Task: estimate the r2SCAN result for a Ga atom (neighbours O at 1.83 and 1.89 Å; H at 1.56 Å; nearest metal Zn at 2.54 Å; 1.56 Å from the defect) with the most spin in its sphere at an O vacancy with one H 2.5 Å away (charge 0; as H on metal; the missing O was bonded to 1 Ga and 2 Zn; the metals nearest to the vacant site are Ga at 1.6 Å, Zn at 1.7 Å, Zn at 2.3 Å, Ga at 3.2 Å and Ga at 3.4 Å) in Ga-Zn-O in the amorphous phase (Ga:Zn at. ratio 1:1) (remark: not checked against measurements; a learned potential made the glass; this method's Ga and In couplings were 30 to 70% too small in two measured radicals; the isotropic part lacks core polarization; this form is never the stable one in HSE06).
Answer: isotropic ⁶⁹Ga hyperfine interaction A_iso 636 MHz, principal value of A(⁶⁹Ga) with the smallest magnitude 557 MHz, gallium-69 principal hyperfine parameter A of intermediate magnitude 561 MHz and principal ⁶⁹Ga HFCC (largest in magnitude) 790 MHz

Q: What does r2SCAN give for vacancy-assisted Pd migration in RuTi in No. 221 (substitutional on the Ti site, paired with V_Ti)?
A: The net atomic charge of Pd from Bader analysis, lowest-energy state is -0.60 e, the magnetic moment of Pd in the lowest-energy state is 0 Bohr magnetons, the relaxation volume Ω_rel of the lowest-energy state is -6.7 Å³, the nearest palladium-ruthenium separation in the lowest-energy state is 2.70 Å and the nearest palladium-titanium separation in the lowest-energy state is 2.92 Å.

Q: What does r2SCAN give for an added Mo atom in a-As2Se3 (cell average, taking the minimum-energy configuration from each cell) (remark: not checked against measurements; a learned potential made the glass; the guest binds to a flaw of the glass in some cells)?
A: The (2+/+) thermodynamic transition level above the valence band edge is 0.32 eV and the (+/0) thermodynamic transition level above the valence band edge is 0.72 eV.

Task: estimate the HISS result for an O vacancy complexed with NH near the HfO2-Si(001) interface (0.3 Å inside the amorphous HfO2 layer from interface 1, the top (001) Si face) (remark: one site in one model; the defect moves or rebonds away from this site; a nearby site is lower; not checked against measurements).
Answer: binding energy of NH at the defect relative to a free NH radical (positive if bound), same charge 0 before and after 5.85 eV and NH-radical binding energy, positive if bound, Fermi level at the conduction-band bottom of Si 5.85 eV

Q: What does HSE06 give for near-interfacial interstitial C in a stack of nitrided SiO2 on the polar faces of 4H-SiC (0.6 Å into the amorphous SiO2 from interface 2, the C face, (000-1), of 4H-SiC against nitrided SiO2, bonded to 1 C + 3 Si at charge +2, bonded to 1 C + 2 Si at charge -4) (remark: one site in one model; one charge is only metastable; includes a wider rearrangement of the stack; its rebonding leaves an atom further out short of a bond; the defect moves or rebonds away from this site; this method missed its lab check; includes rebonding)?
A: The fixed-geometry -2 → -1 level above the valence-band edge of 4H-SiC is 1.63 eV, the E(q = -1, geometry of q = -2) − E(q = -1, relaxed geometry) is 2.23 eV and the mass-weighted structural difference between the equilibrium geometries in charge states -1 and -2 is 15.5 amu^½ Å.

Task: estimate the LAK on r2SCAN geometries result for an O atom (bonded to 1 In and 2 Ga; 3.28 Å from the defect) at interstitial H (charge +1; as a hydroxyl; nearest metals Zn at 2.4 Å, Zn at 2.5 Å, Zn at 2.6 Å, Ga at 2.9 Å and Zn at 3.2 Å) in amorphous phase of In-Ga-Zn-O with 2:1:3 cation stoichiometry (remark: such values missed their lab check; a learned potential made the glass; includes a lasting rearrangement of the glass).
Answer: C_Q (e²qQ/h) of ¹⁷O 4.11 MHz

Task: estimate the r2SCAN result for the recoil ejection of AlF from the surface of initially bare α-Al2O3(0001), then modified (O replaced by 2 F: 10.2 per nm²) (kick along the outward normal to the group AlF as a whole with ligands that it shared with its neighbours, which has 1 Al-O, 3 Al-F and 1 F-Al bonds to the surface and whose Al lies 2.74 Å below the highest atom, 1.37 nm² cell at 0 K).
Answer: average QTAIM charge of the Al atoms directly bonded to it before the impulse 2.54 e, average QTAIM charge of the F atoms directly bonded to it before the impulse -0.86 e and average QTAIM charge of the O atoms directly bonded to it before the impulse -1.63 e

Q: What does LC-ωPBE-D3(BJ)/SMD//B3LYP-D4 give for the aqueous oxidation of the Si-H bond of SiH(NH2)2-H (a cluster model of hydrogen-rich nitride or polysilazane) by H2O2 (3 further explicit waters, etchant at 1 mol/L, multistep oxidation) (remark: this method missed its lab check; the change with temperature is unreliable)?
A: The log10 of the reaction rate per bond in 1/s from the Eyring equation at 80 °C with 1 M etchant is 1.2.